DFT results

A (110)-oriented surface of CdTe (cadmium telluride) (7.0 Å thick) was studied in revPBE (remark: doubtful: it includes the strain energy of another functional's geometry), where its surface energy γ equals 0.2 J/m^2.
Within revPBE, the (110) surface of Cd2SSe in P4/mmm (5.5 Å film) is found to have an electron affinity (EA) of 4.3 eV.
In the lab, bulk NbN (δ, cubic, Fm-3m) shows a band gap of 0 eV (a metal, no gap). the anti-NiAs-type niobium mononitride (112̄0) surface (6.0 Å thick) was studied in vdW-DF-cx, where its calculated band-gap energy equals 0.0 eV.
Within PBE, the NiPdSi₂ (100) surface in Pmn2₁, #31 (8.5 Å thick) is found to have a surface energy γ of 1.5 J/m^2.
Within PBEsol, the Sn₂Ru (101) surface in I4/mcm, #140 (10.6 Å thick) is found to have a nearest-neighbor distance averaged over all atoms of 2.702 Å, a slab thickness between the outermost nuclei of 9.139 Å and a shortest interatomic distance d_min of 2.640 Å.
WTaS₂Se₂ in P6̄m2, #187 was studied in LDA, where its DOS near E_F (about ±0.4 eV) equals 0.373 states/eV per atom.
A neutral Nb antisite on the Al site in AlNbN₂ in P3̄m1, #164 (+2.4% biaxial epitaxial strain on (0001) (ordered-phase indexing), 36-atom simulation cell, elemental phases as reference) was studied in PET-OMAD-S (machine-learned potential), where its defect formation enthalpy ΔH_f equals 0.7 eV.
Within optB86b-vdW, a two-dimensional crystal of ordered Sn₀.₅Ge₀.₅Se₂ in P2/m, #10 (layer count 1) is found to have an electron affinity (EA) of 5.7 eV.
Within PBE, B2 AuY is found to have a DOS near E_F (about ±0.2 eV) of 0.604 states/eV per atom and an average electron speed at the Fermi level of 6.057 10⁵ m/s.
Experiment gives GaN (P63mc) a band gap of 3.44 eV (2H, direct). wurtzite GaN in P63mc was studied in HSE06@PBE, where its calculated band-gap energy equals 3.2 eV.
As measured, CdS (P63mc) has an electron affinity of 4.5 eV (approximate value). Within HSE06@PBE, the wurtzite cadmium(II) sulfide (112̄0) surface in P6₃mc, #186 (10.3 Å thick) is found to have an electron affinity (EA) of 4.0 eV.
Within PBEsol, a neutral O monovacancy in α-sodium metaaluminate (+1.2% biaxial epitaxial strain on (0001) (ordered-phase indexing), 28-atom simulation cell, elemental phases as reference) (remark: doubtful: it includes the strain energy of another functional's geometry) is found to have a defect formation enthalpy ΔH_f of 6.9 eV.